| Formula | Space group | Case | Method | Remark | Result |
|---|---|---|---|---|---|
| Ni2InSb3 | P2, No. 3 | non-spin-polarized | r2SCAN+rVV10 | - | volumetric mass density 7.38 g/cm3; cohesive energy per atom 3.63 eV atom⁻¹; Fermi-level density of states 0.39 per eV per atom |
| ZnHfRuO6 | P2/c, No. 13 | - | r2SCAN | - | volumetric mass density 7.25 g/cm3; energy relative to competing phases 71 meV/atom; cohesive energy per atom 5.44 eV atom⁻¹; Fermi-level density of states 0.22 per eV per atom |
| FeBSe3 | C2/m | - | r2SCAN+rVV10 | - | volumetric mass density 5.49 g/cm3; energy relative to competing phases 63 meV/atom; cohesive energy per atom 4.10 eV atom⁻¹; Fermi-level density of states 0.09 per eV per atom |
| ZnGa2O2 | P21/c, No. 14 | - | r2SCAN+rVV10 | - | V/N 14.1 Å3/atom |
| CuGaMoO5 | Pca21, No. 29 | - | r2SCAN+rVV10 | - | volumetric mass density 5.82 g/cm3; energy relative to competing phases 38 meV/atom; cohesive energy per atom 5.23 eV atom⁻¹ |
| CoGaAl | I4/mmm, No. 139 | - | r2SCAN | - | V/N 14.8 Å3/atom |
| K5Ti2F13 | Cm, No. 8 | - | G0W0@r2SCAN | - | smallest vertical quasi-particle gap at the G₀W₀ level with an r²SCAN reference 7.99 eV; G₀W₀/r²SCAN gap difference E_g(direct) − E_g(fundamental) 0.00 eV |
| YBiHfO5 | P21/c, No. 14 | - | r2SCAN+rVV10 | - | V/N 13.7 Å3/atom |
| Sb4Te3 | R-3m, No. 166 | - | r2SCAN+rVV10 | - | volumetric mass density 6.24 g/cm3; energy relative to competing phases 17 meV/atom; cohesive energy per atom 2.75 eV atom⁻¹; Fermi-level density of states 0.02 per eV per atom |
| Ti4Cr2Ge5(100) surface | Ibam, No. 72 | - | r2SCAN | - | WF 4.41 eV |
| YFe2GeSi | I4mm, No. 107 | - | r2SCAN | - | B_0 120 GPa |
| Mn3Zn | Cmcm, No. 63 | - | r2SCAN | - | energy relative to competing phases 14 meV/atom; Fermi-level density of states 0.49 per eV per atom |
| Zr3CO4 | P21/m, No. 11 | - | r2SCAN+rVV10 | - | total magnetic moment per atom 0.00 μ_B/atom |
| Ir2O3F | P-1, No. 2 | - | r2SCAN | the magnetic order is undecided | total magnetic moment per atom 0.00 μ_B/atom |
| Er2LuC2 | P3m1, No. 156 | - | r2SCAN | - | volumetric mass density 9.23 g/cm3; energy relative to competing phases 9 meV/atom |
| SrInRuO5 | Fmmm, No. 69 | - | r2SCAN | - | total magnetic moment per atom 0.00 μ_B/atom |
| ScTi4Cu8Zn3 | Pm-3m, No. 221 | - | PBEsol | - | shear modulus 43 GPa; tensile modulus 118 GPa |
| Ti2MoCr | R-3m, No. 166 | - | r2SCAN | - | total magnetic moment per atom 0.00 μ_B/atom |
| La2Sn2Te | I4/mmm, No. 139 | - | r2SCAN | - | volumetric mass density 6.72 g/cm3; energy relative to competing phases 23 meV/atom; cohesive energy per atom 4.50 eV atom⁻¹; Fermi-level density of states 0.50 per eV per atom |
| Rb2C2 | P-62m, No. 189 | - | r2SCAN | - | total magnetic moment per atom 0.00 μ_B/atom |
| Rh2PdSi3 | P-62m | - | r2SCAN | - | heat of formation -0.58 eV atom⁻¹ |
| Mg2Pd2H | Cmce | (010) surface | r2SCAN | - | specific surface energy 1.00 J m⁻² |
| rock-salt ScAs | - | - | r2SCAN | - | total magnetic moment per atom 0.00 μ_B/atom |
| ZrAsF | P4/nmm, No. 129 | - | PET-MAD, harmonic, on a structure that the potential relaxed and DFT didn't | - | wavenumber of the lowest-lying q = 0 optical phonon computed with an ML potential (negative for an unstable mode) 112 cm^-1; ML-potential frequency of the top Gamma-point phonon excluding the LO shift 342 cm^-1; lowest cell-doubling zone-boundary phonon frequency (MLIP, imaginary modes shown as negative) 47 cm^-1; most negative phonon frequency (MLIP, 0 if no imaginary modes) 0 cm^-1; maximum phonon frequency (machine-learning potential) 363 cm^-1; first moment of the normalised phonon DOS from a machine-learned potential 203 cm^-1 |